Calculations on 5H-AlCaSi with r²SCAN yield a lattice parameter a of 4.193 angstrom and a c-axis length of 21.88 angstrom.
Calculations on Cl(Se) (site 1 of 4) in Zn5CdS2Se4 [#156] (1 out of 12) with r²SCAN yield a lattice parameter a of 4.024 angstrom, a c-axis length of 19.59 angstrom, a mean distance between the dopant and its 4 nearest neighbours of 2.616 angstrom and a relative change in mean atomic volume of 1.288 %.
With r²SCAN, we obtain for Sn2Pb3Se2Te3 [#12] a lattice parameter a of 14.84 angstrom, a b-axis length of 4.478 angstrom, a c-axis length of 10.94 angstrom, a density ρ of 7.345 g/cm^3, a mean nearest-neighbor separation of 3.096 angstrom and a lattice angle β of the conventional cell of 119.5 °.
Calculations on Co3Fe4 [#166] with r²SCAN yield a lattice parameter a of 4.011 angstrom, a c-axis length of 17.22 angstrom, a density ρ of 8.308 g/cm^3, a mean nearest-neighbor separation of 2.438 angstrom and a minimum nearest-neighbour distance of 2.429 angstrom.